1. gaseous La(vinyl)3, name: trivinyllanthanum: CCSD(T)//ωB97X-D3(BJ) (remark: not checked against measurements) vertical ionization energy 8.36 eV, adiabatic IP (cation undergoes rearrangement) 4.74 eV, VEA 0.33 eV, AEA 0.49 eV, vertical electron detachment energy of the anion 0.61 eV
2. Si-I, Sb_Si-Nᵢ, energetically preferred configuration in each charge state: DFT-HSE06 relaxation volume in charge state 0 18.8 Å^3, (dE_f/dε_∥)_min over orientations, (001) biaxial strain, tension positive, q = 0 -172 meV/%, maximum dE_f/dε over defect orientations for biaxial tensile strain in the (001) plane, charge state 0 -91 meV/%, strain sensitivity of the defect formation energy under [110] uniaxial tensile stress, signed minimum over orientations (q = 0) -120 meV/%, highest slope of formation energy vs. tensile strain among defect orientations, uniaxial stress along [110], charge 0 -16 meV/%
3. HfZrO₄ (space group Pc, #7), Ti_Hf-Hᵢ, polar orthorhombic phase, Hf and Zr in alternate (001) planes, charge 0, spin 1/2, about C1 symmetry, nucleus: Zr with 7 O at 2.04 to 2.26 Å, 3.33 Å from the atom with the most spin: r2SCAN on HSE06 geometries (remark: hardly checked against measurements for such a metal; the isotropic part lacks core polarization; in a test radical the isotropic part was over 25% off the all-electron value) ⁹¹Zr anisotropic hyperfine coupling constant b (A∥ = a + 2b) 0.22 MHz
4. self-trapped holes (a peroxide at charge +2) in amorphous In-Ga-Zn oxide (In:Ga:Zn = 4:1:1), on atoms within a few Å of an O site at the top of the valence band, originally bonded to Ga at 1.83 Å, Zn at 1.94 Å, Zn at 2.10 Å, In at 2.17 Å: DFT-r2SCAN (remark: a learned potential made the glass; not checked against measurements, and a related check on crystals missed; a single hole may be bound too weakly; one site in one model; the holes would rather be in the valence band) effective two-electron correlation energy (U_eff) -0.33 eV